The (101) surface of Sr2NF [Pnma] was studied in r²SCAN (remark: on (101), C next to Sr, H to N and Sr), where its CH4 dissociation barrier starting from the gas-phase molecule at the r2SCAN level equals 0.29 eV, its r2SCAN activation energy for dissociation of adsorbed CH4 equals 0.43 eV and its CH4 dissociation TS energy (r2SCAN) equals 0.29 eV.
The (10-11) face of Rh3S8 [R-3, no. 148] was studied in r²SCAN (remark: on the first side of (10−11), C next to Rh, H to Rh and S), where its CH4 dissociation barrier starting from the gas-phase molecule at the r2SCAN level equals 0.95 eV, its r2SCAN activation energy for dissociation of adsorbed CH4 equals 1.05 eV and its CH4 dissociation TS energy (r2SCAN) equals 0.95 eV.
Within r²SCAN, the (010) face of Y3Ru [Pnma, no. 62] (remark: on (010), next to Y) is found to have a CH4 dissociation barrier starting from the gas-phase molecule at the r2SCAN level of 0.55 eV, a r2SCAN activation energy for dissociation of adsorbed CH4 of 0.68 eV, a CH4 dissociation TS energy (r2SCAN) of 0.55 eV and a r²SCAN co-adsorption energy of adjacent CH4 fragments of -1.21 eV.